transition-state theory on RPBE with r2SCAN+rVV10's prefactor predicts that a single Mg adatom on Pt(111) (remark: the same calculation in r2SCAN+rVV10 missed its lab check on barriers) has a rate per path of hopping in the easiest direction (25 °C) of 2.6e+10 s⁻¹ and a rate per path of hopping in the easiest direction (100 °C) of 6.9e+10 s⁻¹.
PBEsol ΔSCF on r2SCAN+rVV10 geometries predicts that a C atom (in C7H20NSi, which has no bond to the surface; bonded to 3 H and Si; C-Si 1.87 Å) of reacted SiMe3(NEt2) (turned into C7H20NSi (with H from the slab, with no bond to the surface)) on hydroxylated (001) surface of anatase TiO2 with 4.7 terminal OH groups per nm² (coverage 0.78 × 10¹⁴ cm⁻²) (remark: not checked against measurements; the real surface's full reconstruction is left out; other products may be lower) has a core-level C 1s binding-energy shift (relative to C bonded to 3 H and Si in gaseous SiMe3(NEt2)) of 1.31 eV.
r2SCAN+rVV10//rev-vdW-DF2 gives CH3C(C)CH* dissociating to CH2C(C)CH* + H* on Al/Cu-terminated θ-CuAl2(101) (remark: not checked against measurements) a reaction energy (each species adsorbed separately) of 0.37 eV.
rev-vdW-DF2 on r2SCAN+rVV10 geometries gives the reaction Si-CH3 + CH3OH → Si-OCH3 + CH4 of one molecule with one Si-CH3 bond in Si40C44H60 model of a-SiC:H at 42 at% H (site picked for a low product: 1.89 Å bond, attacked Si coordinated by 4 C, leaving C coordinated by 3 H and 1 Si at 104°, 109°, 122° to the bond) (remark: not checked against measurements; the glass is a bond-switching model) an energy of the molecule beside the bond before it reacts (relative to the free gas and the empty glass) of -0.15 eV.
r2SCAN-D4//ωB97X-D3(BJ) gives the gas-phase dissociative electron attachment e⁻ + Pd(NH2)(acac) → Pd(acac) + NH2⁻ (acac: acetylacetonato) (remark: not checked against measurements) a thermochemical threshold energy at 0 K of 1.82 eV.
LAK on r2SCAN geometries gives an O atom (bonded to 2 In, 1 Ga and 1 Zn; 3.19 Å from the defect) at an O vacancy (charge 0; the missing O was bonded to 1 In, 2 Ga and 1 Zn; nearest metals Ga at 1.8 Å, In at 1.8 Å, Zn at 2.5 Å, Ga at 2.5 Å and Ga at 3.5 Å) in amorphous In-Ga-Zn oxide (In:Ga:Zn = 3:2:1) (remark: such values missed their lab check; a learned potential made the glass) a quadrupole coupling C_Q of ¹⁷O of 2.39 MHz.
LAK on r2SCAN geometries predicts that a Zn atom (bonded to 4 O; 2.94 Å from the defect) at an O vacancy (charge +2; the missing O was bonded to 2 In and 2 Zn; nearest metals Zn at 2.4 Å, In at 2.5 Å, Zn at 2.7 Å, In at 2.8 Å and Zn at 2.9 Å) in amorphous In-Zn-O with In:Zn = 1:1 (remark: such values missed their lab check; a learned potential made the glass; the sign means little, as η is near 1) has a quadrupole coupling C_Q of ⁶⁷Zn of -22.4 MHz.
harmonic transition-state theory on optB88-vdW//rev-vdW-DF2 gives dissociation of adsorbed SiCl2CH3 into adsorbed CH3 and SiCl2 on Si/Ti-terminated C54-TiSi2(131) (axis setting a < b < c) (remark: the same calculation in rev-vdW-DF2 missed its lab check on barriers) a log10 of the forward rate constant in s⁻¹ (200 °C) of -5.8, a log10 of the forward rate constant in s⁻¹ (300 °C) of -2.6, a log10 of the forward rate constant in s⁻¹ (400 °C) of -0.3 and a log10 of the backward rate constant in s⁻¹ (300 °C, per site at unit coverages) of -2.1.